Calculated properties

RbCd$_{2}$ (P6$_{3}$/mmc) (temperature: 100) was studied in PET-OMat, anharmonic (SCPH), on a structure that the potential relaxed and DFT didn't, where its static frequency of the softest supercell mode at 100 K from SCPH with an MLIP equals 17 cm-1, its lowest static phonon frequency among unit-cell-doubling modes at 100 K from SCPH using a machine-learning interatomic potential equals 17 cm-1, its static SCPH frequency of the lowest zone-center optical mode at 100 K using an MLIP equals 30 cm-1, its degree of anharmonicity at 100 K with zero-point vibrations included (SCPH, ML potential) equals 0.29, its V(100 K) from SCPH with an ML potential equals 34.68 Å³/atom and its F$_{vib}$(100 K, SCPH, MLIP) equals -6.7 meV atom⁻¹.